Calculated properties

Calculations on Co1 V1 (space group Pm-3m, No. 221) with MS1 yield a magnetization M of 1.0 μ_B/atom.
With HSEsol, we obtain for Sr2CuPdCl8 (space group Fmmm) (remark: not the ground state) a magnetization M of 0.1 μ_B/atom.